gaseous PtOF, name: fluorooxoplatinum / CCSD(T)//ωB97X-D3(BJ) (remark: not checked against measurements) / anion VDE: 3.78 eV
NiAl in Pm-3m, Fe on Ni's site at the antiphase boundary on (110), 1/2[1-11] shift, after a sideways translation away from the ideal geometry / r²SCAN / Bader charge of Fe at the site nearest the fault plane: -1.58 e / nearest-neighbour distance of Fe at the site closest to the fault plane: 2.47 angstrom / Bader charge on Fe in the bulk-like region far from the fault: -2.16 e / Fe nearest-neighbour distance far from the fault plane: 2.474 angstrom / relaxation volume Ω_rel in the bulk-like region distant from the fault: 0.7 Å^3
the gas-phase dissociative electron attachment e⁻ + SiHFBrI → SiHFI⁻ + Br / PBE0-D3(BJ)//ωB97X-D3(BJ) (remark: not checked against measurements) / E_th (thermochemical, 0 K): 1.66 eV
acetylacetone (enol) adsorbed on fluorinated anatase TiO2(101), with 5.2 terminal F and 5.2 bridging F per nm², molecular adsorption, coverage 0.86 nm⁻² / r²SCAN+rVV10 (remark: a bond of the surface opens) / adsorbate net charge from Bader analysis: 0.23 e / ΔE_vac on adsorption: -1.80 eV
methylated a-SiO2 representing SiOCH, with surface densities of 2.8 nm⁻² for Si-CH3 and 1.4 nm⁻² for OH, reaction OH* + MeSO3H → O3SMe* + H2O (MeSO3H = methanesulfonic acid), simulation cell cross-section 1.45 nm² / HSE06-D3(BJ)//r²SCAN+rVV10 (remark: r2SCAN+rVV10 missed its lab check on barriers; a higher saddle may lie on the way; a lower path may exist; one patch of a glass that a learned potential made; the saddle covers only part of the step; the slab may have a lower form) / ΔE‡ (from the adsorbed state): 1.03 eV / transition-state level, with the zero of energy at the separated reactants: -0.03 eV
the reaction cyclo[C(CH3)CH2CH2CH2CHCH]* → cyclo[C(CH3)CH2CH2CHCHCH]* + H* on Mo(110) / r²SCAN+rVV10//rev-vdW-DF2 (remark: not checked against measurements) / ΔE of reaction with adsorbates at infinite separation: -0.70 eV
a shorted capacitor of tetragonal (P4mm) BaTiO3 (001) between TiC(001) electrodes, 17 cation planes thick, ending in TiO2, rock-salt TiC strained to fit the film, abrupt single-domain model / TASK on r²SCAN+rVV10 geometries (remark: not checked against measurements; the electrode is strained by up to 8.2%; carriers spilled into the film in r2SCAN+rVV10, so barriers and fields reflect a pinned band edge, not the interface) / out-of-plane electric field E_film (negative if opposed to the polarization P): -2.8 MV/cm
the gas-phase reaction CoI2 + H2 → CoHI + HI / PBE0-D3(BJ) (remark: spin-orbit coupling is treated only roughly) / imaginary frequency of the transition state (absolute value): 440 1/cm / r_TS(H-H, breaking): 1.934 angstrom / length of the Co-I bond being cleaved at the first-order saddle point: 2.860 angstrom / TS I-H bond distance (bond being made): 1.645 angstrom / TS Co-H bond distance (bond being made): 1.583 angstrom
SiH2OCH(CH2N(CH3)2)(CH3) on Cu(111) / rev-vdW-DF2 / q_ads (Bader): 0.00 e / work function change upon adsorption at one adsorbate per 0.9 nm²: -1.07 eV / maximum harmonic vibrational wavenumber of the adsorbate: 3065 1/cm
substitutional S (Ni site) at the (110) twin boundary of NiSi in the MnP structure, with 2.94 solute atoms per square nanometre / r²SCAN / minimum S-Si distance: 2.26 angstrom / minimum S-Ni distance: 2.26 angstrom / net atomic charge of the S solute from Bader analysis: -1.40 e / change in grain boundary normal expansion with respect to the clean boundary: 0.16 angstrom
H2SO4-promoted aqueous hydrolysis of the B–O bond in the borosilicate glass model cluster B(OH)2–OSi(OH)3, 3 additional explicit water molecules, 1 M preassociated etchant, associative pathway / LC-ωPBE-D3(BJ)/SMD//B3LYP-D4 (remark: this method missed its lab check) / overall free-energy barrier ΔG‡ (25 °C, largest climb from the reactants or any earlier minimum): 54.1 kJ/mol / log10(k_Eyring/s⁻¹) per bond at 25 °C with 1 mol/L pre-associated etchant: 3.3
amorphous In-Ga-Zn oxide (In:Ga:Zn = 1:3:2), Ga atom (bonded to 5 O; to 4 O without the defect; 2.54 Å from the defect) at interstitial H (charge +1; as a hydroxyl; nearest metals Ga at 2.5 Å, Zn at 2.7 Å, In at 2.8 Å, Ga at 3.4 Å and Ga at 3.4 Å) / HSE06 on r²SCAN geometries (remark: such values missed their lab check; a learned potential made the glass) / ⁷¹Ga C_Q: -5.5 MHz
aqueous cleavage of the Si-H bond of Si(OSiH3)(SiH3)(OH)-H (a cluster model of silicon with oxygen) by water, microsolvated by 3 additional waters, in pure water, associative channel / LC-ωPBE-D3(BJ)/SMD//B3LYP-D4 (remark: this method missed its lab check; the change with temperature is unreliable) / per-bond log10 TST rate (rate in s⁻¹) in water alone at T = 80 °C: -2.5 / per-bond log10 TST rate (rate in s⁻¹) in water alone at T = 160 °C: -1.3
the reaction CH3C(C)NCHC* → CH2C(C)NCHC* + H* on Ni(111) / harmonic transition-state theory on RPBE//rev-vdW-DF2 / log10 of the forward rate coefficient in s⁻¹ at 200 °C: -4.3 / log10 of the forward rate coefficient in s⁻¹ at 300 °C: -1.5 / log10 of the forward rate coefficient in s⁻¹ at 400 °C: 0.5 / log10 k_b (s⁻¹ per site, unit coverages) at 300 °C: 8.1
SiO2 on Si(001) (model 3), O atom (bonded to 2 Si at 1.60 Å with an angle of 156°; 2.9 Å from the defect's centre; 4.6 Å into the amorphous SiO2 from the interface) at an O dangling bond (backed by one Si) with F in place of the O (charge 0; 5.4 Å into the amorphous SiO2 from the interface) in a stack / HSE06 ΔSCF (remark: atoms' shifts narrowly missed their lab check; one small model of the interface) / ΔE_B(O 1s) referenced to the average line position inside the a-SiO2 layer without the defect: -0.12 eV
wurtzite GaN in P63mc, Co on Ga's site, charge -1, spin 3/2, about C3v symmetry, nucleus: N with 4 Ga at 1.93 to 1.96 Å, 4.92 Å from the atom with the most spin, mean of 6 alike / PBEsol on HSE06 geometries / isotropic hyperfine parameter A_iso of ¹⁴N: 0.89 MHz / ¹⁴N dipolar HFCC A_dip (A∥ = A_iso + 2A_dip): 0.15 MHz / ¹⁴N nuclear quadrupole coupling constant: -0.17 MHz / local spin population from Voronoi analysis: 0.007 electrons